Hg3MgSe2Te2 (R3m)
functional: PET-OMat-S (machine-learned potential)
elastic constant C44: 11.33 GPa
Poisson's ratio (Hill average): 0.337
longitudinal speed of sound in a polycrystal: 2.879 km/s
transverse speed of sound in a polycrystal: 1.428 km/s
elastic Debye temperature: 148.9 K